First-principles data

We ran r2SCAN on BaCm<sub>2</sub>Si<sub>2</sub>S<sub>8</sub> (No. 9) and found that its VBM offset between the two spin channels is 0.10 eV and its absolute difference between majority- and minority-spin CBM energies is 0.42 eV. When defect chalcopyrite HgGa2Te4 (I-4) is calculated with r²SCAN with spin–orbit coupling, the Δ<sub>SO</sub> is 0.84 eV, the valence-band spin-splitting energy is 0.00 meV, the spin splitting of the conduction band is 0.00 meV and the conduction-band spin-splitting coefficient α is 0.19 eV Å. When Sr2WO5 (Pnma) is calculated with r2SCAN, the B/G is 1.78, the speed of longitudinal sound waves is 5.20 km s⁻¹, the sound velocity v<sub>T</sub> (shear mode) is 2.95 km s⁻¹, the mean sound velocity v<sub>m</sub> is 3.28 km s⁻¹, the characteristic Debye temperature Θ is 408 K and the minimum phonon thermal conductivity is 1.1 W/m·K. We ran r2SCAN on NiAgAu (P4/nmm) and found that its average Bader volume of Ni is 10.8 Å³, its average Bader volume of Ag is 16.5 Å³ and its average Bader volume of Au is 18.1 Å³. When RuScZnZr (No. 99) is calculated with r2SCAN, the unscreened free-electron (Drude) plasma energy is 4.03 eV, the smallest principal value of unscreened ħω_p is 3.94 eV, the lowest plasmon energy ħω_pl is 13.75 eV, the solar-weighted absorptance of an optically thick sample is 47 %, the T<sub>lum</sub> (film thickness 10 nm) is 21 % and the width of the energy range where the principal components of Re ε differ in sign is 0.00 eV. We ran r2SCAN on Ag<sub>2</sub>Al<sub>7</sub>Y<sub>3</sub> (No. 166) and found that its elastic stiffness constant C<sub>11</sub> is 175 GPa, its elastic stiffness constant C<sub>12</sub> is 42.9 GPa, its elastic stiffness constant C<sub>13</sub> is 52.1 GPa, its elastic stiffness constant C<sub>33</sub> is 184 GPa, its elastic stiffness constant C<sub>44</sub> is 60.0 GPa and its elastic stiffness constant C<sub>14</sub> is -3.6 GPa. When Ba<sub>2</sub>HgSb<sub>2</sub> (No. 36) is calculated with HSE06, the theoretical energy gap is 0.5 eV. We ran r2SCAN on Ta5Al (Cmmm) and found that its average Bader volume of Ta is 18.3 Å³ and its average Bader volume of Al is 14.4 Å³. When Ga<sub>8</sub>Ho<sub>3</sub>Ir<sub>3</sub> (No. 71) is calculated with r2SCAN, the average Bader volume of Ho is 16.0 Å³, the average Bader volume of Ir is 21.3 Å³ and the average Bader volume of Ga is 17.0 Å³. When AuPSe<sub>3</sub>Sn (No. 2) is calculated with r²SCAN+rVV10, the Au 5d electron count per atom (filled states) is 9.6, the VBM-referenced center of mass of the occupied Au 5d partial DOS is -3.94 eV, the Sn 5s electron count per atom (filled states) is 1.8, the VBM-referenced center of mass of the occupied Sn 5s partial DOS is -6.06 eV, the Sn 5p electron count per atom (filled states) is 1.9 and the P 3p electron count per atom (filled states) is 3.1. When Gd<sub>3</sub>O<sub>10</sub>U<sub>2</sub> (No. 8) is calculated with r²SCAN+U, the formation energy from the elements is -3.7 eV atom⁻¹. When RbGa7 (R-3m) is calculated with r2SCAN, the small-sphere absorption in water over the 400–700 nm range is 7.7 μm²/μm³ and the small-sphere absorption in water over the 700–1350 nm range is 2.1 μm²/μm³. When TaNi12In3 (P4/mmm) is calculated with r2SCAN, the In 5p electron count per atom (filled states) is 2.5 and the DOS-weighted average of E − E<sub>F</sub> over occupied In 5p states is -4.04 eV. We ran r²SCAN+rVV10 on rhombohedral FrRuCl6 (R-3m, rhombohedral) and found that its mean atoms-in-molecules (AIM) charge on Fr is 0.92 e, its mean atoms-in-molecules (AIM) charge on Ru is 1.59 e and its mean atoms-in-molecules (AIM) charge on Cl is -0.42 e. We ran r2SCAN on LaLiO<sub>6</sub>SrTe (No. 216) and found that its magnitude of the O quadrupole coupling constant is 4.88 MHz and its highest nuclear quadrupole resonance frequency of oxygen is 1.41 MHz. When Hf<sub>2</sub>N<sub>6</sub>TaZr<sub>3</sub> (No. 12) is calculated with r2SCAN, the g(E<sub>F</sub>) is 0.36 per eV per atom.